Simulation summary

formula; space group; system; method; remark; result
cubic In2O3; -; pair made of a substitutional Si impurity at the In site and a substitutional Zn impurity at the In site; HSE06 hybrid DFT; "the host may rearrange around Si_In–Zn_In(+2); the host may rearrange around Zn_In(+1)"; binding energy E_b (Fermi level at the host's own trapped hole's level, positive if bound) 0.50 eV
trigonal KPbAsF6; #143; -; r2SCAN+rVV10; -; E_f -2.55 eV/atom
orthorhombic Pd3Bi(100) surface; #51; terminated by Pd3Bi over Pd3Bi; r2SCAN meta-GGA; -; "surface energy averaged over both terminations 0.96 J m⁻²; average isotropic surface stress (positive = tensile) 2.2 N/m"
high-pressure clinoenstatite (MgSiO3); #15; substitutional Al impurity at the Mg site, crystallographic site 4e at (0, 0.1, 0.25), synthesis conditions most favoring the defect; r2SCAN with HSE06 band edges; -; ΔH_f (E_F = E_VBM + E_g/2) -0.33 eV